r2SCAN+rVV10 run on Co3 Ni1 Te8 (R-3m) finished: absorptive part of the interband relative permittivity at 0.5 eV = 21, absorptive part of the interband relative permittivity at 0.75 eV = 25, absorptive part of the interband relative permittivity at 1 eV = 26, absorptive part of the interband relative permittivity at 1.25 eV = 24, absorptive part of the interband relative permittivity at 1.5 eV = 16, absorptive part of the interband relative permittivity at 2 eV = 17
DFT-r2SCAN run on TiNiB (Cmcm) finished: absorptive part of the interband relative permittivity at 0.5 eV = 37, absorptive part of the interband relative permittivity at 0.75 eV = 25, absorptive part of the interband relative permittivity at 1 eV = 19, absorptive part of the interband relative permittivity at 1.25 eV = 23, absorptive part of the interband relative permittivity at 1.5 eV = 23, absorptive part of the interband relative permittivity at 2 eV = 23
DFT-r2SCAN run on Ti2Ni5Cu (I4/mmm) finished: absorptive part of the interband relative permittivity at 0.5 eV = 12, absorptive part of the interband relative permittivity at 0.75 eV = 14, absorptive part of the interband relative permittivity at 1 eV = 18, absorptive part of the interband relative permittivity at 1.25 eV = 31, absorptive part of the interband relative permittivity at 1.5 eV = 42, absorptive part of the interband relative permittivity at 2 eV = 53
DFT-r2SCAN run on Ca2 Ir9 La1 (R-3m) finished: absorptive part of the interband relative permittivity at 0.5 eV = 136, absorptive part of the interband relative permittivity at 0.75 eV = 73, absorptive part of the interband relative permittivity at 1 eV = 56, absorptive part of the interband relative permittivity at 1.25 eV = 45, absorptive part of the interband relative permittivity at 1.5 eV = 45, absorptive part of the interband relative permittivity at 2 eV = 32
DFT-r2SCAN run on Sr1 Y1 Zn2 (P4/mmm) finished: absorptive part of the interband relative permittivity at 3 eV = 11, absorptive part of the interband relative permittivity at 5 eV = 3.6
DFT-r2SCAN run on Ba2RhGa3 (P63/mmc) finished: absorptive part of the interband relative permittivity at 0.5 eV = 46, absorptive part of the interband relative permittivity at 0.75 eV = 32, absorptive part of the interband relative permittivity at 1 eV = 32, absorptive part of the interband relative permittivity at 1.25 eV = 24, absorptive part of the interband relative permittivity at 1.5 eV = 14, absorptive part of the interband relative permittivity at 2 eV = 12
DFT-r2SCAN run on GdMgZn2 (Fm-3m) finished: absorptive part of the interband relative permittivity at 0.5 eV = 38, absorptive part of the interband relative permittivity at 0.75 eV = 15, absorptive part of the interband relative permittivity at 1 eV = 21, absorptive part of the interband relative permittivity at 1.25 eV = 29, absorptive part of the interband relative permittivity at 1.5 eV = 25, absorptive part of the interband relative permittivity at 2 eV = 22
DFT-r2SCAN run on Y2Ru5Ga9 (I4/mmm) finished: absorptive part of the interband relative permittivity at 0.5 eV = 10, absorptive part of the interband relative permittivity at 0.75 eV = 12, absorptive part of the interband relative permittivity at 1 eV = 17, absorptive part of the interband relative permittivity at 1.25 eV = 28, absorptive part of the interband relative permittivity at 1.5 eV = 24, absorptive part of the interband relative permittivity at 2 eV = 22
DFT-r2SCAN run on Ga1 Ge1 Ir1 (F-43m) finished: absorptive part of the interband relative permittivity at 3 eV = 10, absorptive part of the interband relative permittivity at 5 eV = 5.6
DFT-r2SCAN run on Au2 Ga1 La8 (C2/m) finished: absorptive part of the interband relative permittivity at 0.5 eV = 81, absorptive part of the interband relative permittivity at 0.75 eV = 65, absorptive part of the interband relative permittivity at 1 eV = 50, absorptive part of the interband relative permittivity at 1.25 eV = 41, absorptive part of the interband relative permittivity at 1.5 eV = 34, absorptive part of the interband relative permittivity at 2 eV = 23
DFT-r2SCAN run on As1 Au1 Sc2 (Cmcm) finished: absorptive part of the interband relative permittivity at 0.5 eV = 37, absorptive part of the interband relative permittivity at 0.75 eV = 17, absorptive part of the interband relative permittivity at 1 eV = 11, absorptive part of the interband relative permittivity at 1.25 eV = 10, absorptive part of the interband relative permittivity at 1.5 eV = 13, absorptive part of the interband relative permittivity at 2 eV = 15
DFT-r2SCAN run on Y6TeS12 (R-3) finished: absorptive part of the interband relative permittivity at 0.5 eV = 3.1, absorptive part of the interband relative permittivity at 0.75 eV = 2.9, absorptive part of the interband relative permittivity at 1 eV = 5.3, absorptive part of the interband relative permittivity at 1.25 eV = 8.0, absorptive part of the interband relative permittivity at 1.5 eV = 6.8, absorptive part of the interband relative permittivity at 2 eV = 2.5
r2SCAN+rVV10 run on Au2 Bi4 Ni1 (R-3m) finished: absorptive part of the interband relative permittivity at 0.5 eV = 102, absorptive part of the interband relative permittivity at 0.75 eV = 75, absorptive part of the interband relative permittivity at 1 eV = 54, absorptive part of the interband relative permittivity at 1.25 eV = 37, absorptive part of the interband relative permittivity at 1.5 eV = 33, absorptive part of the interband relative permittivity at 2 eV = 24
DFT-r2SCAN run on C14 Laves phase TmRe2 finished: absorptive part of the interband relative permittivity at 3 eV = 17, absorptive part of the interband relative permittivity at 5 eV = 10
DFT-r2SCAN run on Mn1 Mo1 Ti2 (P4/mmm) finished: absorptive part of the interband relative permittivity at 0.5 eV = 80, absorptive part of the interband relative permittivity at 0.75 eV = 60, absorptive part of the interband relative permittivity at 1 eV = 45, absorptive part of the interband relative permittivity at 1.25 eV = 37, absorptive part of the interband relative permittivity at 1.5 eV = 33, absorptive part of the interband relative permittivity at 2 eV = 24
DFT-r2SCAN run on Mg2 Pd2 Sn1 (Immm) finished: absorptive part of the interband relative permittivity at 0.5 eV = 28, absorptive part of the interband relative permittivity at 0.75 eV = 43, absorptive part of the interband relative permittivity at 1 eV = 25, absorptive part of the interband relative permittivity at 1.25 eV = 15, absorptive part of the interband relative permittivity at 1.5 eV = 13, absorptive part of the interband relative permittivity at 2 eV = 9.2
DFT-r2SCAN run on Zr4IrC2 (Cmcm) finished: absorptive part of the interband relative permittivity at 3 eV = 12, absorptive part of the interband relative permittivity at 5 eV = 11
DFT-r2SCAN run on As1 Mg1 Ru1 (P-62m) finished: absorptive part of the interband relative permittivity at 3 eV = 12, absorptive part of the interband relative permittivity at 5 eV = 8.2
DFT-r2SCAN run on S1 Sc4 Se3 (Cmmm) finished: absorptive part of the interband relative permittivity at 3 eV = 1.8, absorptive part of the interband relative permittivity at 5 eV = 8.3
DFT-r2SCAN run on B12 La1 Sc1 (P4/mmm) finished: absorptive part of the interband relative permittivity at 0.5 eV = 28, absorptive part of the interband relative permittivity at 0.75 eV = 10, absorptive part of the interband relative permittivity at 1 eV = 5.0, absorptive part of the interband relative permittivity at 1.25 eV = 4.2, absorptive part of the interband relative permittivity at 1.5 eV = 2.8, absorptive part of the interband relative permittivity at 2 eV = 2.0
DFT-r2SCAN run on C2 S1 Sb1 Ti4 (P-6m2) finished: absorptive part of the interband relative permittivity at 0.5 eV = 53, absorptive part of the interband relative permittivity at 0.75 eV = 41, absorptive part of the interband relative permittivity at 1 eV = 37, absorptive part of the interband relative permittivity at 1.25 eV = 30, absorptive part of the interband relative permittivity at 1.5 eV = 26, absorptive part of the interband relative permittivity at 2 eV = 18
DFT-r2SCAN run on Ga1 In1 Sn6 (P4/mmm) finished: absorptive part of the interband relative permittivity at 3 eV = 7.3, absorptive part of the interband relative permittivity at 5 eV = 1.3
r2SCAN+rVV10 run on In8Bi3 (C2/m) finished: absorptive part of the interband relative permittivity at 0.5 eV = 159, absorptive part of the interband relative permittivity at 0.75 eV = 79, absorptive part of the interband relative permittivity at 1 eV = 48, absorptive part of the interband relative permittivity at 1.25 eV = 41, absorptive part of the interband relative permittivity at 1.5 eV = 39, absorptive part of the interband relative permittivity at 2 eV = 28
DFT-r2SCAN run on Nb3 V2 W4 (P-3m1) finished: absorptive part of the interband relative permittivity at 3 eV = 19, absorptive part of the interband relative permittivity at 5 eV = 23
DFT-r2SCAN run on Au6 In1 Y2 (P-3m1) finished: absorptive part of the interband relative permittivity at 0.5 eV = 99, absorptive part of the interband relative permittivity at 0.75 eV = 85, absorptive part of the interband relative permittivity at 1 eV = 45, absorptive part of the interband relative permittivity at 1.25 eV = 29, absorptive part of the interband relative permittivity at 1.5 eV = 21, absorptive part of the interband relative permittivity at 2 eV = 16
DFT-r2SCAN run on Al7 In6 (R-3m) finished: absorptive part of the interband relative permittivity at 0.5 eV = 305, absorptive part of the interband relative permittivity at 0.75 eV = 147, absorptive part of the interband relative permittivity at 1 eV = 70, absorptive part of the interband relative permittivity at 1.25 eV = 43, absorptive part of the interband relative permittivity at 1.5 eV = 26, absorptive part of the interband relative permittivity at 2 eV = 12
r2SCAN+rVV10 run on La5IrS4 (I4/mmm) finished: absorptive part of the interband relative permittivity at 3 eV = 7.3, absorptive part of the interband relative permittivity at 5 eV = 5.1
DFT-r2SCAN run on Ni1 Sc1 Si2 (Cmcm) finished: absorptive part of the interband relative permittivity at 0.5 eV = 39, absorptive part of the interband relative permittivity at 0.75 eV = 27, absorptive part of the interband relative permittivity at 1 eV = 21, absorptive part of the interband relative permittivity at 1.25 eV = 17, absorptive part of the interband relative permittivity at 1.5 eV = 17, absorptive part of the interband relative permittivity at 2 eV = 17
DFT-r2SCAN run on Ga1 Si1 Zr2 (Amm2) finished: absorptive part of the interband relative permittivity at 3 eV = 13, absorptive part of the interband relative permittivity at 5 eV = 8.9
DFT-r2SCAN run on WC-type TaAs finished: absorptive part of the interband relative permittivity at 0.5 eV = 16, absorptive part of the interband relative permittivity at 0.75 eV = 19, absorptive part of the interband relative permittivity at 1 eV = 18, absorptive part of the interband relative permittivity at 1.25 eV = 18, absorptive part of the interband relative permittivity at 1.5 eV = 20, absorptive part of the interband relative permittivity at 2 eV = 23
DFT-r2SCAN run on Au7 Ba2 Bi1 (P-4m2) finished: absorptive part of the interband relative permittivity at 0.5 eV = 46, absorptive part of the interband relative permittivity at 0.75 eV = 59, absorptive part of the interband relative permittivity at 1 eV = 31, absorptive part of the interband relative permittivity at 1.25 eV = 19, absorptive part of the interband relative permittivity at 1.5 eV = 19, absorptive part of the interband relative permittivity at 2 eV = 13
DFT-r2SCAN run on As4 Ge1 Y5 (I4/m) finished: absorptive part of the interband relative permittivity at 3 eV = 7.8, absorptive part of the interband relative permittivity at 5 eV = 9.1